amorphous InGaZnO4, In atom (bonded to 6 O at 2.11 to 2.40 Å), defect-free, quenched sample 8
functional: HSE06 on r2SCAN geometries
remark: such values missed their lab check, which had only other elements; a learned potential made the glass
C_Q(¹¹⁵In): 159 MHz

amorphous In-Ga-Zn oxide (In:Ga:Zn = 1:3:2), In atom (neighbours O at 2.05, 2.09, 2.10 and 2.16 Å; nearest metal Ga at 3.17 Å; 2.1 Å from the defect) at an O vacancy (charge +2; the missing O was bonded to 2 In, 1 Ga and 1 Zn; nearest metals In at 2.1 Å, Ga at 2.2 Å, Zn at 2.5 Å, Zn at 3.6 Å and In at 3.6 Å)
functional: DFT-r2SCAN
remark: such values missed their lab check, which had only other elements; a learned potential made the glass
C_Q(¹¹⁵In): -173 MHz
quadrupole asymmetry parameter η: 0.66